[r2SCAN] trigonal Ru4IrNi2 [P3m1, No. 156], platinum incorporated on the ruthenium sublattice (site 5 of 8), 4.17% Pt: lattice constant a = 2.684 Å, cell length c = 29.02 Å, average nearest-neighbor distance at the 12-coordinate dopant site = 2.684 Å, volume change per atom = 0.329 %
[HSE06] trigonal Co7Ni2Cu [P3m1, No. 156]: average DOS within approximately ±0.4 eV of the Fermi level = 0.347 states/eV per atom, near-E_F spin polarization = -38.84 %, largest atomic spin magnetic moment = 2.086 μ_B
[PBEsol] monoclinic GdTaO4 [P2/c, No. 13], hafnium incorporated on the tantalum sublattice, 25% Hf: lattice constant a = 5.170 Å, lattice parameter b = 5.455 Å, cell length c = 5.336 Å, average nearest-neighbor distance at the 6-coordinate dopant site = 2.102 Å, volume change per atom = 0.294 %
[r2SCAN+rVV10] luzonite Cu3AsS4, tin incorporated on the arsenic sublattice, 1 in 4: average DOS within approximately ±0.4 eV of the Fermi level = 0.302 states/eV per atom
[PBEsol] AlB2P2As [P21], neutral P vacancy (next to 4 B), 48-atom cell: total spin magnetic moment of the cell = 1 μ_B, largest atomic spin magnetic moment = 0.262 μ_B
[HSE06] orthorhombic CdSnSCl2 [Cmcm, No. 63], selenium incorporated on the chlorine sublattice, 1 in 12 (remark: doubtful: it includes the strain energy of another functional's geometry): substitution energy = 2.22 eV
[r2SCAN+rVV10] delta-GaSe [P6_3mc, No. 186], 2D slab, 1 layer: electron affinity (EA) = 3.53 eV [measured: GaSe (phase not stated): electron affinity = 3.35 eV]
[HSE06] orthorhombic Ti7VSi8 [Pmmm, No. 47]: average DOS within approximately ±0.4 eV of the Fermi level = 0.448 states/eV per atom
[HISS] Cu3AsTe4 [Pmn21], (110) surface, 10.9 Å film: calculated band-gap energy = 0.00 eV
[MACE-MPA-0 (machine-learned potential)] tetragonal UCuPO [P4/nmm, No. 129], (100) surface, 3.7 Å film: surface energy = 1.03 J m⁻²
[PBEsol] ScPd2Zn3 [P6/mmm]: ΔE_f = -0.57 eV atom⁻¹
[AM05] rhombohedral MnFe2Pd3Ni3 [R32, No. 155]: net magnetic moment μ = 1.37 μ_B/atom
[PBEsol] tetragonal Ti2Si [I4/mcm, No. 140]: average DOS within approximately ±0.4 eV of the Fermi level = 0.666 states/eV per atom
[r2SCAN+D3(BJ)] monoclinic HfZr2Se3Te2S [Cm, No. 8]: Te–neighbour distance averaged over the 3 closest atoms = 2.893 Å, S–neighbour distance averaged over the 3 closest atoms = 2.558 Å
[r2SCAN] tetragonal Ti2CuH2 [I4/mmm, No. 139], (100) surface, 9.3 Å film: E_vac − E_F = 3.83 eV
[LDA] hexagonal Mg3YCu3 [P6_3/m, No. 176], (0001) surface, 6.5 Å film (remark: doubtful): average DOS within approximately ±0.2 eV of the Fermi level = 0.429 states/eV per atom